Calculated properties

crystal	space group	functional	result
Cr2TiTe4	C2/m	r2SCAN+rVV10	site moments (Cr) 3.38 μB; site moments (Ti) 1.17 μB
GeNbZr	I4/mmm, No. 139	DFT (r2SCAN)	interband ε2 (3 eV) 15; interband ε2 (5 eV) 10
Fr3O2Tl	P21/m, No. 11	r2SCAN+rVV10	electrons per atom (filled shells, Tl 6s) 1.6; band centre from the valence band top (filled shells, Tl 6s) -4.61 eV; electrons per atom (filled shells, Tl 6p) 1.2; band centre from the valence band top (filled shells, Tl 6p) -1.66 eV; electrons per atom (filled shells, O 2p) 5.2; band centre from the valence band top (filled shells, O 2p) -1.04 eV
Al3Au4CuY2	P-4m2, No. 115	DFT (r2SCAN)	unscreened plasma energy of free electrons 4.80 eV; least unscreened plasma energy over polarisations 3.43 eV; lowest plasmon 11.60 eV; plasmonic quality −ε1/ε2 at 633 nm 1.2; sunlight absorbed by an opaque piece 34 %; daylight through a 10 nm film 43 %
AgAu2Mg	I-4m2, No. 119	DFT (r2SCAN)	wavelength (dip in reflectance) 430 nm; reflectance (dip in reflectance) 42 %
AgPdSn2F11	C2/m	DFT (r2SCAN)	mean Bader basin volume (Ag) 19.1 Å³; mean Bader basin volume (Pd) 15.2 Å³; mean Bader basin volume (Sn) 9.0 Å³; mean Bader basin volume (F) 15.1 Å³
Na6CoBr8	R-3m	r2SCAN+U+rVV10	formation energy -1.56 eV/atom
FeMgO4Ti	P41, No. 76	r2SCAN+U	hole mass (along c) 19 m_e
BiSr2Te	Cmcm, No. 63	r2SCAN+rVV10	formation energy -1.43 eV/atom
C9H8N2O2S	P21, No. 4	r2SCAN+rVV10	mean electron effective mass 3.30 m_e
Mn2Rh3Sb	P-3m1	DFT (r2SCAN)	shear modulus 78.8 GPa; Young's modulus 207 GPa; Poisson ratio 0.31; density 9.98 g/cm³; hydrostatic bulk modulus 187 GPa; universal anisotropy index 0.70
Mn3TiO8	P63mc	r2SCAN+U	shear modulus 82.5 GPa; Young's modulus 209 GPa; Poisson ratio 0.27; density 4.52 g/cm³; hydrostatic bulk modulus 147 GPa; universal anisotropy index 0.24